Computed values

When bis(acetylacetonato)dicarbonylruthenium adsorbed on clean W(110) surface (in-plane cell area 1.48 nm²) is calculated with r2SCAN+rVV10 (remark: crowded by its periodic images; the adsorbed molecule has a nearly broken bond), the d_min(C_molecule–W_surface) is 2.06 angstrom, the d_min(O_molecule–W_surface) is 2.05 angstrom, the d_min(H_molecule–W_surface) is 2.01 angstrom, the maximum fractional increase in the molecule's Ru-O bond length upon adsorption is 78 % and the q_Bader of the adsorbed molecule is -3.84 e.